Simulation summary

According to r2SCAN meta-GGA, the (10-14) surface of NbCaN2 [R-3m, #166] (remark: on (10−14), N next to Ca, H to Ca and N) has a barrier to splitting adsorbed NH3 in r2SCAN of 0.45 eV and a transition-state energy for splitting NH3 in r2SCAN of -0.161 eV.